{"compound": "BN", "space_group": "F-43m", "system": "Cl on N's site, neutral", "method": "hybrid DFT (HSE06)", "remark": "from a small supercell, whose images affect the defect strongly", "nearest-neighbor Cl–B distance [Å]": 1.81, "bond-stretching force constant k between Cl and its nearest B neighbor [eV/Å²]": 9.6, "Cl–B distance (2nd to 3rd nearest B atoms) [Å]": 1.82, "radial force constant kr between Cl and each of the 2nd to 3rd closest neighbouring B atoms [eV/Å²]": 8.6, "interatomic distance r(Cl–B) to the 4th closest B atom [Å]": 2.21, "spring constant along the line from chlorine to the 4th closest boron atom [eV/Å²]": 5.4}